Simulation summary

Crystal  Symmetry  System  Method  Remark  Highest-frequency Γ mode without LO–TO splitting [cm⁻¹]
1T-NbSe2  No. 164  biaxial ε_∥ = -2%, (0001) plane  rev-vdW-DF2  without LO-TO splitting  309
ordered Si0.5Ge0.25Sn0.25  No. 115  biaxial ε_∥ = -1%, (001) plane  LDA  without LO-TO splitting  387
ScNaZr2O6  No. 121  -  SevenNet-l3i5 (machine-learned potential)  without LO-TO splitting  803
GeSi2  No. 12  +3.6% [100] uniaxial strain, lateral dimensions fixed  MACE-MPA-0 (machine-learned potential)  without LO-TO splitting  391